Calculated properties

Task: estimate the PBEsol ΔSCF on r2SCAN+rVV10 geometries result for a surface Ir atom (bonded to 9 Ir, and to C of the adsorbate; 1.1 Å below the adsorbate-free surface's top heavy atom; one of 2 alike) beside intact adsorbed MgCp2 on Ir(111), with a quarter layer of O in fcc hollows (2×2) (coverage 0.98 per nm²) (remark: its lab check passed, but had no case like this; partly dissociated, with a bond stretched by over 18%).
Answer: core-level Ir 4f7/2 binding energy (from the Fermi level, calibrated to one measured line) 60.39 eV and core-level Ir 4f7/2 binding-energy shift (relative to the substrate's own line) -0.41 eV